crystal, case, method, remark, result
"amorphous multicomponent oxide with In, Ga and Zn cations in a mole ratio of 1:2:1", "O atom (bonded to 4 Zn; 3.66 Å from the defect) at an O vacancy holding one H (charge -1; as H on metal; the missing O was bonded to 3 Ga; nearest metals In at 1.6 Å, Zn at 1.7 Å, In at 2.6 Å, Ga at 2.7 Å and Zn at 3.9 Å)", LAK on r2SCAN geometries, "such values missed their lab check; a learned potential made the glass; metals trap two of the electrons, and in HSE06 such forms are almost never as stable as charge +1", ¹⁷O quadrupole coupling C_Q (eQV_zz/h) -2.24 MHz
"amorphous multicomponent oxide with In, Ga and Zn cations in a mole ratio of 2:1:3", "O atom (bonded to 1 In and 3 Zn; 3.76 Å from the defect) at interstitial H (charge +1; as a hydroxyl; nearest metals Zn at 2.4 Å, Zn at 2.4 Å, In at 2.7 Å, In at 2.8 Å and In at 2.8 Å)", r²SCAN, such values missed their lab check; a learned potential made the glass, ¹⁷O quadrupole coupling C_Q (eQV_zz/h) -2.11 MHz; EFG asymmetry parameter η 0.07
amorphous InGaZnO4 of low density (4.75 g/cm³), "O atom (bonded to 2 In and 1 Ga; to 2 In, 1 Ga and 1 Zn without the defect; 3.18 Å from the defect) at an O vacancy holding one H (charge +1; as H on metal; the missing O was bonded to 1 In and 3 Zn; nearest metals Zn at 1.9 Å, In at 1.9 Å, Zn at 2.0 Å, Zn at 3.1 Å and Zn at 3.2 Å)", HSE06 on r2SCAN geometries, such values missed their lab check; a learned potential made the glass, ¹⁷O quadrupole coupling C_Q (eQV_zz/h) 4.86 MHz
a-GaZnO (Ga:Zn = 1:1), "O atom (bonded to 1 Ga and 3 Zn at 1.91 to 2.19 Å), sample 2, generated by quenching, no defect introduced", r²SCAN, such values missed their lab check; a learned potential made the glass, ¹⁷O quadrupole coupling C_Q (eQV_zz/h) 4.65 MHz; EFG asymmetry parameter η 0.28
"amorphous multicomponent oxide with In, Ga and Zn cations in a mole ratio of 4:1:1", "O atom (bonded to 3 In and 1 Zn at 2.01 to 2.34 Å), sample 3, generated by quenching, no defect introduced", r2SCAN with semicore states, such values missed their lab check; a learned potential made the glass, ¹⁷O quadrupole coupling C_Q (eQV_zz/h) 2.73 MHz
"amorphous multicomponent oxide with In, Ga and Zn cations in a mole ratio of 1:3:2", "O atom (bonded to 2 Ga and 2 Zn at 1.89 to 2.16 Å), sample 2, generated by quenching, no defect introduced", LAK on r2SCAN geometries, such values missed their lab check; a learned potential made the glass, ¹⁷O quadrupole coupling C_Q (eQV_zz/h) 3.74 MHz
"amorphous multicomponent oxide with In, Ga and Zn cations in a mole ratio of 2:1:1", "O atom (bonded to 1 In and 3 Zn; 3.12 Å from the defect) (the higher in coupling of 2 such) at interstitial H (charge -1; as H on metal; nearest metals Zn at 1.6 Å, In at 2.1 Å, Ga at 2.7 Å, Zn at 2.8 Å and In at 3.2 Å)", HSE06 on r2SCAN geometries, such values missed their lab check; a learned potential made the glass; usually not the lowest form at this charge, ¹⁷O quadrupole coupling C_Q (eQV_zz/h) 2.10 MHz
"amorphous multicomponent oxide with In, Ga and Zn cations in a mole ratio of 3:1:1", "O atom (bonded to 2 In, 1 Ga and 1 Zn; 2.64 Å from the defect) at an O vacancy holding two H (charge +2; as one H on metal and a hydroxyl; the missing O was bonded to 3 In and 1 Ga; nearest metals Ga at 1.7 Å, In at 2.3 Å, In at 2.6 Å, In at 2.9 Å and In at 3.3 Å)", r²SCAN, such values missed their lab check; a learned potential made the glass, ¹⁷O quadrupole coupling C_Q (eQV_zz/h) 1.26 MHz; EFG asymmetry parameter η 0.82
amorphous In-Ga-Zn oxide (In:Ga:Zn = 3:1:2), "O atom (bonded to 1 In and 2 Ga; to 1 In and 3 Ga without the defect; 2.33 Å from the defect) at an O vacancy holding one H (charge -1; as H on metal; the missing O was bonded to 2 In and 1 Ga; nearest metals In at 2.0 Å, In at 2.3 Å, Ga at 2.4 Å, Ga at 3.0 Å and Zn at 3.5 Å)", HSE06 on r2SCAN geometries, "such values missed their lab check; a learned potential made the glass; metals trap two of the electrons, and in HSE06 such forms are almost never as stable as charge +1", ¹⁷O quadrupole coupling C_Q (eQV_zz/h) 2.77 MHz
"amorphous multicomponent oxide with In, Ga and Zn cations in a mole ratio of 1:1:2", "O atom (bonded to 1 In, 1 Ga and 2 Zn; 3.62 Å from the defect) at interstitial H (charge +1; as a hydroxyl; nearest metals Zn at 2.3 Å, Zn at 2.5 Å, Ga at 2.5 Å, In at 2.9 Å and Ga at 3.0 Å)", r²SCAN, "such values missed their lab check; a learned potential made the glass; the sign means little, as η is near 1", ¹⁷O quadrupole coupling C_Q (eQV_zz/h) -2.49 MHz; EFG asymmetry parameter η 0.99
non-crystalline Ga2O3, "O atom (bonded to 3 Ga; 3.98 Å from the defect) at an O vacancy (charge +2; the missing O was bonded to 3 Ga; nearest metals Ga at 2.6 Å, Ga at 2.8 Å, Ga at 2.8 Å, Ga at 3.0 Å and Ga at 3.2 Å)", LAK on r2SCAN geometries, such values missed their lab check; a learned potential made the glass, ¹⁷O quadrupole coupling C_Q (eQV_zz/h) 5.55 MHz
a-InZnO (In:Zn = 5:1), "O atom (bonded to 3 In and 1 Zn; 2.57 Å from the defect) at interstitial H (charge -1; as H on metal; nearest metals In at 1.9 Å, In at 1.9 Å, In at 2.1 Å, In at 3.0 Å and In at 3.2 Å)", HSE06 on r2SCAN geometries, such values missed their lab check; a learned potential made the glass; usually not the lowest form at this charge, ¹⁷O quadrupole coupling C_Q (eQV_zz/h) -1.88 MHz